DFT results

HfZrNiSi2 (#12); r2SCAN meta-GGA; states at Fermi level with spin-orbit coupling 0.60 per eV per atom; cohesive energy with spin-orbit coupling 6.03 eV/atom